DFT results

r2SCAN+U predicts that Fr2LiMnO4 in Cmc2_1 has an electron effective mass for density of states calculations of 11 m₀, an effective DOS N_c (T = 300 K) of 9.1e+20 cm⁻³, a ΔE to next CB (same spin) of 0.03 eV, a m_h of 5.7 m₀, a m*_DOS,h of 7.3 m₀ and a 300 K effective density of valence-band states N_V of 5e+20 cm⁻³.
r2SCAN+rVV10 predicts that C15H16Cl4S2Sn in C2/c has an electron effective mass for density of states calculations of 1.4 m₀, an effective DOS N_c (T = 300 K) of 4.2e+19 cm⁻³, an energy separation to the next conduction band of 0.07 eV, a m_h of 1.4 m₀, a m*_DOS,h of 2.5 m₀ and a 300 K effective density of valence-band states N_V of 9.9e+19 cm⁻³.
r2SCAN+rVV10 predicts that F6HIr in C2/m has an electron effective mass for density of states calculations of 13 m₀, an effective DOS N_c (T = 300 K) of 1.2e+21 cm⁻³, a ΔE to next CB (same spin) of 0.50 eV, a m_h of 36 m₀, a m*_DOS,h of 20 m₀ and a 300 K effective density of valence-band states N_V of 2.2e+21 cm⁻³.
r2SCAN+rVV10 predicts that C14H28Co3N6O20P4 in P-1 has an electron effective mass for density of states calculations of 15 m₀, an effective DOS N_c (T = 300 K) of 1.4e+21 cm⁻³, a ΔE to next CB (same spin) of 0.46 eV, a m*_DOS,h of 19 m₀, a 300 K effective density of valence-band states N_V of 2.1e+21 cm⁻³ and an energy offset ΔE to the next same-spin valence band of 0.01 eV.
r2SCAN+U+rVV10 gives CsCuNiCl6 in C2 an electron effective mass for density of states calculations of 3.7 m₀, an effective DOS N_c (T = 300 K) of 1.8e+20 cm⁻³, an energy separation to the opposite-spin conduction band minimum of 0.11 eV, a m_h of 11 m₀, a m*_DOS,h of 8.2 m₀ and a 300 K effective density of valence-band states N_V of 5.9e+20 cm⁻³.
r2SCAN gives YPdTeO6 in P-31c an electron effective mass for density of states calculations of 14 m₀, an effective DOS N_c (T = 300 K) of 1.3e+21 cm⁻³, a ΔE to next CB (same spin) of 0.25 eV, a m_h of 6.0 m₀, a m*_DOS,h of 6.1 m₀ and a 300 K effective density of valence-band states N_V of 3.8e+20 cm⁻³.
r2SCAN+rVV10 predicts that AcITl in P-3m1 has an electron effective mass for density of states calculations of 1.8 m₀, an effective DOS N_c (T = 300 K) of 5.9e+19 cm⁻³, an energy separation to the next conduction band of 0.69 eV, a m_h of 0.62 m₀, a m*_DOS,h of 0.54 m₀ and a 300 K effective density of valence-band states N_V of 1e+19 cm⁻³.
r2SCAN predicts that Y2Ti4O11 in C2/c has an electron effective mass for density of states calculations of 10 m₀, an effective DOS N_c (T = 300 K) of 8.2e+20 cm⁻³, an energy separation to the next conduction band of 0.00 eV, a m_h of 5.5 m₀, a m*_DOS,h of 8.6 m₀ and a 300 K effective density of valence-band states N_V of 6.3e+20 cm⁻³.
r2SCAN gives CsO5OsSr2 in Immm an electron effective mass for density of states calculations of 7.4 m₀, an effective DOS N_c (T = 300 K) of 5e+20 cm⁻³, a ΔE to next CB (same spin) of 0.00 eV, a m_h of 9.1 m₀, a m*_DOS,h of 9.0 m₀ and a 300 K effective density of valence-band states N_V of 6.7e+20 cm⁻³.
r2SCAN+rVV10 predicts that OsSe2Cl12 in Fdd2 has an electron effective mass for density of states calculations of 10 m₀, an effective DOS N_c (T = 300 K) of 8.4e+20 cm⁻³, a ΔE to next CB (same spin) of 0.09 eV, a m_h of 7.6 m₀, a m*_DOS,h of 6.6 m₀ and a 300 K effective density of valence-band states N_V of 4.3e+20 cm⁻³.
r2SCAN+rVV10 gives C13H10BrN3O in P-1 an electron effective mass for density of states calculations of 9.0 m₀, an effective DOS N_c (T = 300 K) of 6.8e+20 cm⁻³, an energy separation to the next conduction band of 0.12 eV, a m_h of 8.3 m₀, a m*_DOS,h of 8.7 m₀ and a 300 K effective density of valence-band states N_V of 6.5e+20 cm⁻³.
r2SCAN+U predicts that AgCoO4P in I-4 has an electron effective mass for density of states calculations of 0.50 m₀, an effective DOS N_c (T = 300 K) of 8.8e+18 cm⁻³, a ΔE to next CB (same spin) of 1.27 eV, a m_h of 3.2 m₀, a m*_DOS,h of 2.7 m₀ and a 300 K effective density of valence-band states N_V of 1.1e+20 cm⁻³.
r2SCAN+rVV10 predicts that C12H20N6O8S2Zn in C2/m has an electron effective mass for density of states calculations of 4.0 m₀, an effective DOS N_c (T = 300 K) of 2e+20 cm⁻³, an energy separation to the next conduction band of 0.14 eV, a m_h of 4.0 m₀, a m*_DOS,h of 6.0 m₀ and a 300 K effective density of valence-band states N_V of 3.7e+20 cm⁻³.
r2SCAN predicts that Be2F7K2Li in P-42_1m has an electron effective mass for density of states calculations of 0.64 m₀, an effective DOS N_c (T = 300 K) of 1.3e+19 cm⁻³, an energy separation to the next conduction band of 1.85 eV, a m_h of 13 m₀, a m*_DOS,h of 12 m₀ and a 300 K effective density of valence-band states N_V of 1e+21 cm⁻³.
r2SCAN predicts that Cd3O2Cl2 in P21/c has an electron effective mass for density of states calculations of 0.25 m₀, an effective DOS N_c (T = 300 K) of 3.1e+18 cm⁻³, an energy separation to the next conduction band of 2.98 eV, a m_h of 1.7 m₀, a m*_DOS,h of 2.9 m₀ and a 300 K effective density of valence-band states N_V of 1.2e+20 cm⁻³.
r2SCAN predicts that GaPd2SbTi2 in I-42d has an electron effective mass for density of states calculations of 1.6 m₀, an effective DOS N_c (T = 300 K) of 4.9e+19 cm⁻³, an energy separation to the next conduction band of 0.00 eV, a m_h of 1.5 m₀, a m*_DOS,h of 5.3 m₀ and a 300 K effective density of valence-band states N_V of 3.1e+20 cm⁻³.
r2SCAN+U predicts that Cs3F6Ti in Immm has an electron effective mass for density of states calculations of 4.4 m₀, an effective DOS N_c (T = 300 K) of 2.4e+20 cm⁻³, a ΔE to next CB (same spin) of 0.01 eV, an energy separation to the opposite-spin conduction band minimum of 0.57 eV, a m*_DOS,h of 15 m₀ and a 300 K effective density of valence-band states N_V of 1.5e+21 cm⁻³.
r2SCAN+U predicts that MgMnO12V4 in C2 has an electron effective mass for density of states calculations of 9.8 m₀, an effective DOS N_c (T = 300 K) of 7.7e+20 cm⁻³, a ΔE to next CB (same spin) of 0.00 eV, an energy separation to the opposite-spin conduction band minimum of 0.05 eV, a m_h of 4.8 m₀ and a m*_DOS,h of 3.7 m₀.
r2SCAN+rVV10 predicts that AsFrMn in P4/nmm has an electron effective mass for density of states calculations of 0.18 m₀, an effective DOS N_c (T = 300 K) of 2e+18 cm⁻³, a ΔE to next CB (same spin) of 0.18 eV, a m_h of 0.91 m₀, a m*_DOS,h of 2.8 m₀ and a 300 K effective density of valence-band states N_V of 1.2e+20 cm⁻³.
r2SCAN predicts that F3Ga in Im-3 has an electron effective mass for density of states calculations of 0.50 m₀, an effective DOS N_c (T = 300 K) of 8.9e+18 cm⁻³, an energy separation to the next conduction band of 4.77 eV, a m_h of 11 m₀, a m*_DOS,h of 29 m₀ and a 300 K effective density of valence-band states N_V of 4e+21 cm⁻³.
r2SCAN+rVV10 predicts that C17H16O3 in P2_1 has an electron effective mass for density of states calculations of 3.6 m₀, an effective DOS N_c (T = 300 K) of 1.7e+20 cm⁻³, an energy separation to the next conduction band of 0.02 eV, a m_h of 22 m₀, a m*_DOS,h of 15 m₀ and a 300 K effective density of valence-band states N_V of 1.5e+21 cm⁻³.
r2SCAN gives BaBiAsO6 in P312 an electron effective mass for density of states calculations of 0.55 m₀, an effective DOS N_c (T = 300 K) of 1e+19 cm⁻³, an energy separation to the next conduction band of 2.89 eV, a m_h of 6.0 m₀, a m*_DOS,h of 16 m₀ and a 300 K effective density of valence-band states N_V of 1.6e+21 cm⁻³.
r2SCAN predicts that Tl2Au4S3 in Pmmn has an electron effective mass for density of states calculations of 0.40 m₀, an effective DOS N_c (T = 300 K) of 6.5e+18 cm⁻³, an energy separation to the next conduction band of 0.11 eV, a m_h of 0.40 m₀, a m*_DOS,h of 0.47 m₀ and a 300 K effective density of valence-band states N_V of 8e+18 cm⁻³.
r2SCAN+rVV10 predicts that Ag4GeTe3 in Cc has an electron effective mass for density of states calculations of 1.2 m₀, an effective DOS N_c (T = 300 K) of 3.3e+19 cm⁻³, an energy separation to the next conduction band of 0.05 eV, a m_h of 0.56 m₀, a m*_DOS,h of 1.1 m₀ and a 300 K effective density of valence-band states N_V of 2.9e+19 cm⁻³.